Computed values

Q: What does PBE0-D3(BJ)/SMD//B3LYP-D4 give for the aqueous cleavage of the Si-N bond of Si(NH2)2(OH)-NHSiH3 (a cluster model of silicon nitride) by water (helped by HF) (3 further explicit waters, etchant at 1 mol/L, associative path) (remark: this method missed its lab check; probably overstates the barrier, as another protonated group would leave first; ωB97M-V's Si-N barriers are far below those from measured etch rates)?
A: The Gibbs energy of activation at 25 °C taken as the largest increase from the reactants or any preceding minimum on or off the reaction path is 61.8 kJ mol⁻¹ and the log10 of the Eyring rate constant per bond (s⁻¹) at 25 °C and 1 M etchant is 2.0.